Computed values

At the TASK level, Zn_Si point defect close to the interface of amorphous SiO2 on amorphous InGaZnO4 (at a depth of 1.1 Å in amorphous SiO2 from interface 1, 4-fold coordinated by O) (remark: one site in one model; one charge is only metastable; includes a wider rearrangement of the stack; involves a charge at which the stack's own anions bond to each other; not converged with the cell's size; the same calculation in HSE06 missed its lab check) shows a (0/-1) charge transition level above the VBM of amorphous InGaZnO4 of -0.18 eV.